Computed values

WC predicts that half-Heusler BiNiY (space group No. 216) (+2% isotropic strain within the (001) plane) (remark: doubtful: the gap is so narrow that the bands may be crossed or inverted) has a calculated smallest direct gap of 0.450 eV.

HSE gives SrAl2ZrO6 (space group R32) a calculated smallest direct gap of 5.052 eV.

DD-r2SCANH predicts that BaO8Se2Tl2 (space group No. 166) (shear strain of +1.8% between the [0001] and [11-20] directions) has a calculated smallest direct gap of 7.048 eV.

DSH predicts that C6H5IN2 (space group No. 2) (under 4 GPa) has a calculated smallest direct gap of 2.972 eV.